DFT results

gas-phase reaction AlH2(Me-amd) → AlH2(CH3) + CH3NCNCH3, Me-amd: N,N'-dimethylacetamidinate by transition-state theory on CCSD(T)//PBE0-D3(BJ) with Lindemann falloff (remark: the same calculation in ωB97M-V missed its lab check on main-group rates; the saddle lies below the separated products; a bond opens before this saddle, over an unknown barrier) → log10 of an upper bound on the rate constant in s⁻¹ (300 °C, in 100 Pa of N2) -9.9
gas-phase reaction Sc(N(CH3)2)3 → Sc(CH3NCH2)(N(CH3)2) + HN(CH3)2 by transition-state theory on CCSD(T)//PBE0-D3(BJ) with Lindemann falloff (remark: the same calculation in ωB97M-V missed its lab check on main-group rates; the saddle lies below the separated products) → log10 of an upper bound on the rate constant in s⁻¹ (300 °C, in 100 Pa of N2) -4.1